First-principles data

According to PBEsol with a finer k-mesh on r2SCAN+rVV10 geometries, an MFM capacitor at 0 V (ferroelectric: Pca21 Hf$_{0.5}$Zr$_{0.5}$O$_2$ (111), both electrodes: Rh (111)) (6 cation planes thick, ordered alloy, fcc Rh strained to fit the film, abrupt single-domain model, polarization counted from cubic fluorite, with 1/2 O added for each outermost cation at its top interface, at the bottom electrode) (remark: the same calculation in r2SCAN+rVV10 missed its lab check; includes any change in the interface's bonding) has a change in the electron barrier on polarization switching (pointing away from the electrode minus toward it) of -0.03 eV.

According to HSE06, Hf$_{0.5}$Zr$_{0.5}$O$_2$ (polar orthorhombic, Pca2_1) with Sr on 3.12% of cation sites and O-site vacancies of which 1.56% of O sites are compensating and 1.56% uncompensated (fully relaxed, one Zr$_{16}$Hf$_{15}$SrO$_{62}$ special quasirandom structure (SQS), single-domain, x_1 along the long axis and x_3 along P, with P referenced to fluorite) (remark: not checked against measurements) has an elastic constant C11 of 328 GPa, an elastic constant C22 of 391 GPa, an elastic constant C33 of 388 GPa, an elastic constant C23 of 128 GPa, an elastic constant C13 of 102 GPa and an elastic constant C12 of 131 GPa.

At the RPBE//rev-vdW-DF2 level, ring adsorbate cyclo[CH$_2$CH$_2$CH$_2$CH$_2$CH$_2$CH$_2$CHCH] on η2-CuAl(001) (Al/Cu-terminated, b < c < a) (remark: the same calculation in rev-vdW-DF2 missed its lab check) shows an adsorption energy (negative if bound) of -0.29 eV and a formation energy (against CH4(g) and H2(g)) of 7.78 eV.

At the HSE06 on r2SCAN geometries level, the Sb recoil in Sb$_2$Te$_3$ (diantimony tritelluride) (tetradymite structure, PKA bonded to 6 Te, 140-atom supercell at 0 K, r2SCAN+rVV10 lattice, recoil along [-0.84 1 -0.16 -0.28], 14° from the nearest bond direction, impact parameter 0.8 Å with the Te atom 3.1 Å ahead, single trajectory at 10.9 eV recoil energy) (remark: not checked against measurements) shows a potential energy over the perfect crystal's (at the trajectory's highest frame) of 6.71 eV.

At the r2SCAN with HSE06 band edges level, Fe on Zn's site in MgZnO2 (space group Pmc21) (an ordered alloy) (remark: a further charge may be stable; this method missed its lab check) shows a highest stable charge of 1 e and a lowest stable charge of 0.00 e.

According to PBEsol on HSE06 geometries, a vacant O site (Va$_{O}$) in zircon (ZrSiO$_4$) (Q = +1, S = 1/2, point group ~Cs) (remark: this charge is never the stable one) has a net spin on all the O atoms of 0.35 electrons, a net spin on all the Si atoms of 0.49 electrons and a net spin on all the Zr atoms of 0.16 electrons.

According to rev-vdW-DF2, N2H4 adsorbed on Rh(111) precovered with 11.9 F per nm² (1.01 nm² cell) has a shortest bond from adsorbate N to surface Rh of 2.09 Å, a longest N-H bond length within the adsorbate of 1.04 Å and a N-N bond length within the adsorbate of 1.44 Å.

According to harmonic transition-state theory on RPBE//rev-vdW-DF2, the dissociation of adsorbed CH$_2$C(CH$_2$)N into adsorbed CH$_2$CN and CH$_2$ on mixed Ni/Si-terminated NiSi(111) precovered with 2.6 nickel atoms per nm² (in-plane cell area 1.16 nm²) (remark: the barrier may be too low, as DFT didn't follow the whole path) has a log10 of the forward rate constant in s⁻¹ (200 °C) of -0.8, a log10 of the forward rate constant in s⁻¹ (300 °C) of 1.8, a log10 of the forward rate constant in s⁻¹ (400 °C) of 3.6 and a log10 of the backward rate constant in s⁻¹ (300 °C, per site at unit coverages) of 3.4.

According to PBE0-D3(BJ)/SMD//B3LYP-D4, the aqueous cleavage of the Si-O bond of Si(OH)3-OB(OH)3⁻ (a cluster model of borosilicate glass) by HO2⁻ (keeping its O-O bond) (3 added explicit waters, c(etchant) = 1 mol/L, along the associative path) (remark: this method missed its lab check; continuum solvation is poor at so high a charge) has a Gibbs energy of the reactant complex relative to the separated reactants (25 °C) of -3.5 kJ/mol, a Gibbs energy of the first transition state relative to the separated reactants (Si-O forms, 25 °C) of 42.7 kJ/mol, a Gibbs energy of the intermediate relative to the separated reactants (adduct, 25 °C) of 32.0 kJ/mol, a Gibbs energy of the second transition state relative to the separated reactants (Si-O breaks and 2 H transfers, 25 °C) of 62.9 kJ/mol and a Gibbs energy of the product complex relative to the separated reactants (25 °C) of 15.2 kJ/mol.

According to r2SCAN+rVV10, a surface Al atom (bonded to 6 Al, and to B of the adsorbate; 0.3 Å above the adsorbate-free surface's top heavy atom) beside the adsorbed product of the step B2H6 → H* + B2H5* (B2H6 dissociates at its B-H bond) on pristine Al(111) (surface concentration Γ = 0.91 nm⁻²) (remark: the product may have lower forms) has a shortest bond length Al-Al of 2.80 Å, a longest bond length Al-Al of 3.01 Å and a bond length Al-B (to the adsorbate) of 2.17 Å.

At the transition-state theory with Eckart tunneling on CCSD(T)//ωB97X-D3(BJ) level, the gas-phase reaction SiClI(CH$_3$)$_2$ + HI → SiClI$_2$CH$_3$ + CH$_4$ (remark: the same calculation in ωB97M-V missed its lab check on rates; its basis overbinds saddles with such heavy atoms, so the barrier is probably too low) shows a log10 of the rate constant in cm³ molecule⁻¹ s⁻¹ (100 °C, high-pressure limit) of -40.9, a log10 of the rate constant in cm³ molecule⁻¹ s⁻¹ (200 °C, high-pressure limit) of -35.2, a log10 of the rate constant in cm³ molecule⁻¹ s⁻¹ (300 °C, high-pressure limit) of -31.4 and a log10 of the rate constant in cm³ molecule⁻¹ s⁻¹ (400 °C, high-pressure limit) of -28.8.

At the r²SCAN level, an In atom (bonded to 6 O at 2.16 to 2.51 Å) in amorphous In-Zn oxide (In:Zn = 1:2) (defect-free, quenched sample 3) (remark: such values missed their lab check, which had only other elements; a learned potential made the glass) shows a quadrupole coupling C_Q of ¹¹⁵In of 168 MHz and a field-gradient asymmetry η of 0.29.